| crystal | symmetry | functional | lowest optical phonon at the zone centre (negative if imaginary) [cm⁻¹] |
|---|---|---|---|
| trigonal ZnCdS<sub>2</sub> | P3m1 | DFT-PBEsol | 52.03 |